First-principles data

At the r2SCAN with HSE06 band edges level, a vacancy on the S sublattice in Cu2HgSSe3Si [Cm] shows a (0/+2) CTL above the VBM of 0.09 eV and a (0/+2) CTL below the CBM of 0.99 eV.